First-principles data

r²SCAN+rVV10 predicts that the band of the rock of CH3 bonded to Si (the highest in wavenumber of 3 such; 2 modes per cell) at the reacting site after the step O-H* + SiMe3(NMe2) → O-SiMe2(NMe2)* + CH4 on a-SiO$_2$ (4.1 OH/nm²) (1.5 nm² surface cell) (remark: such values missed their lab check in r2SCAN+rVV10; one small patch, and a learned potential made the glass; noisy force constants; the product may have lower forms) has an intensity-weighted band center in the harmonic approximation of 845 1/cm and a vibrational wavenumber in the harmonic approximation with hydrogen exchanged for deuterium of 732 1/cm. PBEsol at r²SCAN's lattice gives the Sn$_\text{Hf}$–N$_\text{i}$ complex in monoclinic hafnium dioxide (charge -1, at a 3-fold site of O, C1 symmetry, local vibrational mode: the only one, mainly a stretch of O-N) (remark: its lab check passed, but had no case like this) a harmonic vibrational wavenumber of 975 1/cm.